Simulation summary

HISS gives C on O's site with added H near the interface of amorphous HfO2 on amorphous InGaZn4O7 (6.2 Å into the amorphous InGaZn4O7 from interface 1) (remark: one site in one model; shallow levels aren't counted; includes a wider rearrangement of the stack) a Fermi-level-independent charge state in the band gap of amorphous InGaZn₄O₇ of 7 e.
DFT-HSE06 predicts that Al on Zn's site near the interface of amorphous Al2O3 on amorphous InGaZn4O7 (1.5 Å into the amorphous InGaZn4O7 from interface 2, at a site bonded to 4 O) (remark: one site in one model; shallow levels aren't counted) has a Fermi-level-independent charge state in the band gap of amorphous InGaZn₄O₇ of 1 e.